Computed values

Formula, Symmetry, Case, Method, Calculated excess of its least direct gap over that gap [eV], Density-of-states mass of the n side's electrons [mₑ]
monoclinic Ga3ZnCdAs3S2, Cm, "donors: 5, acceptors: 5, bias: 0.3", HSE06 with spin-orbit coupling, 0.00, 0.13
orthorhombic ordered In0.5Ga0.5As0.5P0.5, I212121, "donors: 5, acceptors: 5, bias: 0.3", HSE06 with spin-orbit coupling, 0.00, 0.11
tetragonal BiCaNaRb2Se, P4/nmm, "donors: 10, acceptors: 10, bias: 0.3", HSE06 with spin-orbit coupling, 0.00, 0.23
orthorhombic GaMgSbSe, Pmn21, "donors: 5, acceptors: 5, bias: 0.3", HSE06 with spin-orbit coupling, 0.02, 0.49